First-principles data

Crystal, Symmetry, Case, Functional, E_mix [meV/atom], Interaction parameter of mixing Ω_mix [eV per shared site], ρ [g/cm^3], "Deviation from Vegard's law, (V − V_Vegard)/V_Vegard [%]"
ZrN0.267C0.733, Fm-3m, configurationally random alloy, r2SCAN, -49.9, -0.510, 6.72, 0.1